Al5O6(BO3) (Cmc21): theory against experiment

Shear modulus: calculated: r2SCAN+rVV10 84 GPa; DFT (r2SCAN) 84 GPa | experiment: 85 GPa (ceramic, 99% dense)